DFT results

HSE06 on r2SCAN geometries run on glassy Ga2O3, O atom (neighbours Ga at 1.87 Å (which has 3 O), Ga at 1.88 Å (4 O), Ga at 1.89 Å (4 O); 3.4 Å from the defect) at an O vacancy holding one H (charge 0; as H on metal; the missing O was bonded to 3 Ga; nearest metals Ga at 1.7 Å, Ga at 1.9 Å, Ga at 2.5 Å, Ga at 3.3 Å and Ga at 3.3 Å) (remark: not checked against measurements; a learned potential made the glass; this form is never the stable one in HSE06) finished: oxygen-17 isotropic hyperfine coupling (HFC) = -86.0 MHz, ¹⁷O hyperfine principal value (smallest in magnitude) = -75.0 MHz, intermediate-magnitude principal value of the ¹⁷O hyperfine tensor = -76.0 MHz, ¹⁷O hyperfine tensor eigenvalue of greatest magnitude = -108 MHz
HSE06-D3//r2SCAN+rVV10 run on SiMe3(NHSiMe3) adsorbed on β-Si3N4(0001) with 6.0 NH2 and 6.0 NH per nm², molecularly adsorbed at 0.67 per nm² (remark: not checked against measurements) finished: adsorption energy (negative if bound) = -0.75 eV
RPBE + harmonic transition-state theory on rescaled rev-vdW-DF2 geometries and vibrations run on outward migration of hydrogen at the Al/Sc-terminated (111) surface of Al3Sc, hydrogen coverage 1.1 nm⁻², from the most favorable site 2.15–4.3 Å beneath the surface to the most favorable one at most 2.15 Å beneath it, neglecting quantum tunneling (remark: not checked against measurements) finished: log₁₀[k(200 °C)/s⁻¹] = 12.0, log₁₀[k(300 °C)/s⁻¹] = 12.2, log₁₀[k(400 °C)/s⁻¹] = 12.4
RPBE on rescaled r2SCAN geometries (VASP) run on elemental silver [Fm-3m, #225], S_Ag at the (111) intrinsic stacking fault (remark: not checked against measurements) finished: segregation energy at the site closest to the fault plane (negative = bound) = -0.033 eV
PBEsol on rescaled r2SCAN geometries (VASP) run on aluminum [Fm-3m, #225], Os substituting for Al at the (111) coherent twin boundary (remark: not checked against measurements; the reference site may not be converged) finished: segregation energy at the site closest to the fault plane (negative = bound) = 0.004 eV, minimum segregation energy among sites near the fault, negative if attractive = -0.017 eV
PBEsol ΔSCF on r2SCAN+rVV10 geometries run on clean RuAl(110), C atom (bonded to O and Mo, and to 2 Ru and Al of the surface; one of 2 alike) of intact adsorbed Mo(CO)6, adsorbate coverage of 1.00 per nm² (remark: its lab check passed, but had no case like this; at best metastable, as a reacted form is lower) finished: C 1s BE (vs. E_F, one-point calibration to experiment) = 285.43 eV
r2SCAN on r2SCAN+rVV10 geometries run on pristine ruthenium (0001) substrate, F atom (bonded to 3 Ru of the surface; one of 2 alike) of reacted XeF2 (split into Xe (on Ru) and 2 × F (on Ru)), adsorbate coverage of 0.99 per nm² (remark: other products may be lower) finished: ground-state QTAIM charge of F = -0.68 e, Bader charge of F with the core hole (hole charge included) = -0.06 e, Bader electrons gained by the adsorbate upon core-hole creation (overestimates the charge transfer) = 0.41, initial-state F 1s CLS range over like atoms (max − min) = 0.09 eV
harmonic transition-state theory on optB88-vdW//rev-vdW-DF2 run on isomerization of cyclic CCCHCHCH(ads) to CCHCHCHC(ads) over Al/Co-terminated CoAl (110) (remark: the same calculation in rev-vdW-DF2 missed its lab check on barriers) finished: base-10 logarithm of the forward reaction rate constant in s⁻¹ at 200 °C = 8.1, base-10 logarithm of the forward reaction rate constant in s⁻¹ at 300 °C = 8.9, base-10 logarithm of the forward reaction rate constant in s⁻¹ at 400 °C = 9.5, log10 of the reverse rate constant in s⁻¹ at 300 °C = -1.1